Ta replacing Al at the (211) twin in θ-phase CuAl2 (segregant areal density 1.36 nm^-2) was studied in DFT (r2SCAN) (remark: may include another fault beside the boundary), where its nearest-neighbour Ta–Al spacing (minimum) equals 2.68 Å, its nearest-neighbour Ta–Cu spacing (minimum) equals 2.70 Å, its net Bader charge of the Ta solute atom equals 0.35 e and its expansion normal to the boundary relative to the clean boundary equals 0.03 Å.